First-principles data

crystal & symmetry & system & theory & result \\
\hline
ilmenite-type zinc metastannate & R-3 & (10-11) slab, t_film = 8.9 Å & GGA-PBE & ionization potential 6.84 eV \\
HfZrO3Te & - & neutral vacancy on the zirconium sublattice (VZr) in a sheet, 24-atom cell, μi = μi(pure element) & MACE-MPA-0+D3(BJ) (machine-learned potential) & defect formation energy 3.33 eV \\